First-principles data

r2SCAN molecular dynamics gives the As PKA in gallium arsenide GaAs [F4̄3m, cubic] (bonded to 4 Ga, 144-atom cell at 0 K, kicked along [-0.2 -1 -0.57], 29° from pointing at a bonded neighbour, on a line that passes 1.2 Å from the Ga atom 2.1 Å ahead) a greatest kinetic energy of any other atom (after a recoil of 20.6 eV) of 6.7 eV, a greatest kinetic energy of any other atom (after a recoil of 22.6 eV) of 7.3 eV and a greatest kinetic energy of any other atom (after a recoil of 24.8 eV) of 7.8 eV.
r2SCAN molecular dynamics gives the Mg PKA in magnesium oxide MgO [Fm3̄m, cubic] (bonded to 6 O, 184-atom cell at 0 K, kicked about 3° off [211], 37° from pointing at a bonded neighbour, on a line that passes 1.1 Å from the O atom 3.5 Å ahead) a greatest kinetic energy of any other atom (after a recoil of 35.7 eV) of 10.7 eV, a greatest kinetic energy of any other atom (after a recoil of 42.8 eV) of 14.9 eV, a greatest kinetic energy of any other atom (after a recoil of 51.4 eV) of 19.5 eV, a greatest kinetic energy of any other atom (after a recoil of 56.3 eV) of 21.8 eV and a greatest kinetic energy of any other atom (after a recoil of 61.6 eV) of 24.0 eV.
r2SCAN molecular dynamics gives the O PKA in aluminum oxide Al₂O₃ (corundum structure, bonded to 4 Al, 190-atom cell at 0 K, kicked along [-0.57 1 -0.43 -0.25], 48° from pointing at a bonded neighbour, on a line that passes 1.1 Å from the O atom 4.5 Å ahead) a greatest kinetic energy of any other atom (after a recoil of 32.6 eV) of 3.2 eV and a greatest kinetic energy of any other atom (after a recoil of 35.7 eV) of 2.8 eV.
r2SCAN molecular dynamics gives the Si PKA in Si [Fd3̄m, cubic] (bonded to 4 Si, 144-atom cell at 0 K, kicked along [1 -0.62 0.12], 43° from pointing at a bonded neighbour, on a line that passes 1.0 Å from the Si atom 3.7 Å ahead) a greatest kinetic energy of any other atom (after a recoil of 17.2 eV) of 2.0 eV.